DFT results

| Formula | Case | Functional | Remark | Result |
|---|---|---|---|---|
| solid Al(C5H7O3)3 (C5H7O3 has SMILES COC(=O)C=C(C)[O-]) | molecular crystal, sp. gr. P-1, Z(primitive) = 2 | PBE0-D4//rev-vdW-DF2 | the same calculation in rev-vdW-DF2 missed its lab check on differences between like compounds; melting and decomposition are ignored; this method overstates metal-organics' vapor pressures, on average over tenfold | decadic logarithm of the saturation pressure p_sat in Pa at 25 °C -1.5; decadic logarithm of the saturation pressure p_sat in Pa at 75 °C 1.6 |
| solid Cu(tfac)2 | molecular crystal, sp. gr. P-1, Z(primitive) = 1 | PBE0-D4//rev-vdW-DF2 | the same calculation in rev-vdW-DF2 missed its lab check on differences between like compounds; melting and decomposition are ignored; this method overstates metal-organics' vapor pressures, on average over tenfold; a very soft mode may overstate the entropy and pressure | decadic logarithm of the saturation pressure p_sat in Pa at 25 °C -1.7; decadic logarithm of the saturation pressure p_sat in Pa at 75 °C 1.2 |
| solid Hg(SiMe3)2 | molecular crystal, space group Ccce, 4 formula units per primitive cell | r2SCAN-D4//rev-vdW-DF2 | the same calculation in rev-vdW-DF2 missed its lab check on differences between like compounds; melting and decomposition are ignored; this method overstates metal-organics' vapor pressures, on average over tenfold; a very soft mode may overstate the entropy and pressure | decadic logarithm of the saturation pressure p_sat in Pa at 25 °C 1.0; decadic logarithm of the saturation pressure p_sat in Pa at 75 °C 3.1; decadic logarithm of the saturation pressure p_sat in Pa at 125 °C 4.6; T_subl at p_sat = 1 Torr 324 K |
| solid Fe(C14H16) (C14H16 has SMILES CC(CCc1ccc[cH-]1)c1ccc[cH-]1) | molecular crystal, space group P21/c, 4 formula units per primitive cell | r2SCAN-D4//rev-vdW-DF2 | the same calculation in rev-vdW-DF2 missed its lab check on differences between like compounds; melting and decomposition are ignored; this method overstates metal-organics' vapor pressures, on average over tenfold | decadic logarithm of the saturation pressure p_sat in Pa at 25 °C 0.8; decadic logarithm of the saturation pressure p_sat in Pa at 75 °C 3.0; decadic logarithm of the saturation pressure p_sat in Pa at 125 °C 4.6; T_subl at p_sat = 1 Torr 326 K |
| solid Co(C9H15O2)3 (C9H15O2 has SMILES CCCCC(C(C)=O)=C(C)[O-]) | molecular crystal, sp. gr. P-1, Z(primitive) = 2 | rev-vdW-DF2 | this method missed its lab check on differences between like compounds; melting and decomposition are ignored; this method overstates metal-organics' vapor pressures, on average over tenfold; a very soft mode may overstate the entropy and pressure; this functional's sublimation energies depend on the pseudopotentials | decadic logarithm of the saturation pressure p_sat in Pa at 200 °C -0.3 |
| solid Fe(C9H10BN6)2 (C9H10BN6 has SMILES c1cnn([BH-](n2cccn2)n2cccn2)c1) | molecular crystal, sp. gr. P42/ncm, Z(primitive) = 4 | rev-vdW-DF2 | this method missed its lab check on differences between like compounds; melting and decomposition are ignored; this method overstates metal-organics' vapor pressures, on average over tenfold; this functional's sublimation energies depend on the pseudopotentials | decadic logarithm of the saturation pressure p_sat in Pa at 25 °C -7.4; decadic logarithm of the saturation pressure p_sat in Pa at 175 °C 0.5; decadic logarithm of the saturation pressure p_sat in Pa at 225 °C 2.0; decadic logarithm of the saturation pressure p_sat in Pa at 275 °C 3.3; T_subl at p_sat = 1 Torr 501 K |
| solid Re(Et)O3 | molecular crystal, sp. gr. P21/c, Z(primitive) = 4 | PBE0-D4//rev-vdW-DF2 | the same calculation in rev-vdW-DF2 missed its lab check on differences between like compounds; melting and decomposition are ignored; this method overstates metal-organics' vapor pressures, on average over tenfold | decadic logarithm of the saturation pressure p_sat in Pa at -50 °C -2.5; decadic logarithm of the saturation pressure p_sat in Pa at 0 °C 0.6; decadic logarithm of the saturation pressure p_sat in Pa at 25 °C 1.8; decadic logarithm of the saturation pressure p_sat in Pa at 50 °C 2.8; T_subl at p_sat = 1 Torr 306 K |
| solid Gd(C5HMe4)3 (C5HMe4 has SMILES Cc1c(C)c(C)[cH-]c1C) | molecular crystal, SG R-3, 2 f.u./primitive cell, hypothetical packing modeled on the Y analog | r2SCAN-D4//rev-vdW-DF2 | the same calculation in rev-vdW-DF2 missed its lab check on differences between like compounds; melting and decomposition are ignored; this method overstates metal-organics' vapor pressures, on average over tenfold | decadic logarithm of the saturation pressure p_sat in Pa at 25 °C -5.4; decadic logarithm of the saturation pressure p_sat in Pa at 200 °C 3.0; decadic logarithm of the saturation pressure p_sat in Pa at 250 °C 4.3; decadic logarithm of the saturation pressure p_sat in Pa at 300 °C 5.4; T_subl at p_sat = 1 Torr 447 K |